With r2SCAN+rVV10, we obtain for the reaction Ti-O + NH3 → Ti-NH2 + H-O of one molecule with one Ti-O bond in amorphous SrTiO3 (at one 1.78 Å bond picked as typical, with the attacked Ti bonded to 4 O, and the leaving O to 1 Ti and 3 Sr at angles of 99°, 108° and 133° to the bond) (remark: a learned potential made the glass; other bonds change too) a ZPE correction to the energy of the unreacted molecule next to the bond (relative to the free gas and bare glass) of 0.14 eV.
With r2SCAN+rVV10, we obtain for the reaction Si-N + HCl → Si-Cl + H-N of one molecule with one Si-N bond in amorphous Hf2Si2O5N2 (at one 1.75 Å bond picked for a low transition state, with the attacked Si bonded to 2 O and 2 N, and the leaving N to 3 Si at angles of 110° and 120° to the bond) (remark: a learned potential made the glass; other bonds change too) a ZPE correction to the energy of the unreacted molecule next to the bond (relative to the free gas and bare glass) of 0.07 eV.
With r2SCAN+rVV10, we obtain for the reaction W-O + HCl → W-Cl + H-O of one molecule with one W-O bond in WO3 glass (typical site: r(W–O) = 1.69 Å, attacked W bonded to 5 O, leaving O bonded to 1 W) (remark: a learned potential made the glass; its cells are open ones, with large voids) a ZPE correction to the energy of the unreacted molecule next to the bond (relative to the free gas and bare glass) of 0.06 eV.
Calculations on the reaction Ta-O + CH3OH → Ta-OCH3 + H-O of one molecule with one Ta-O bond in Ta2O5 glass (one representative bond, d(Ta–O) = 2.11 Å, forming ∠Ta–O–Ta = 104° and 127°, attacked Ta bound to 6 O, leaving O to 3 Ta) with r2SCAN+rVV10 (remark: a learned potential made the glass; other bonds change too; includes a lasting rearrangement of the glass) yield a ZPE correction to the energy of the unreacted molecule next to the bond (relative to the free gas and bare glass) of 0.16 eV.
Calculations on the reaction Sn-O + H2O → Sn-OH + H-O of one molecule with one Sn-O bond in ZnSnO3 glass (one site picked for a low TS, d(Sn–O) = 2.02 Å, CN(attacked Sn) = 5 O, CN(leaving O) = 1 Zn + 2 Sn, angles to the bond at O = 117°, 141°) with r2SCAN+rVV10 (remark: a learned potential made the glass; other bonds change too; the energy may include a settling of the glass) yield a ZPE correction to the energy of the unreacted molecule next to the bond (relative to the free gas and bare glass) of 0.11 eV and a ZPVE contribution to the reaction energy ΔE_r (w.r.t. the gas-phase reactant and guest-free glass) of 0.12 eV.